Calculated properties

crystal & symmetry & functional & result \\
\hline
rhombohedral C2 Te1 Zr4 & R-3m, #166 & DFT-r2SCAN & intraband plasma frequency 2.53 eV; rms Fermi velocity ⟨v_F²⟩^(1/2) 3.58 ×10⁵ m/s; product of electrical resistivity ρ and carrier mean free path λ 30.2 ×10⁻¹⁶ Ω m²; ħω_p,min 1.26 eV; ħω_p (max) 2.97 eV; ρλ along the most favorable axis 22.9 ×10⁻¹⁶ Ω m² \\
cubic Fe2 Sc1 Ta1 & Fm-3m, #225 & DFT-r2SCAN & intraband plasma frequency 3.47 eV; rms Fermi velocity ⟨v_F²⟩^(1/2) 4.26 ×10⁵ m/s; product of electrical resistivity ρ and carrier mean free path λ 18.7 ×10⁻¹⁶ Ω m² \\